La2Pd2ZnHgGa4 (C222, #21) was studied in PBEsol, where its formation energy equals -0.65 eV per atom.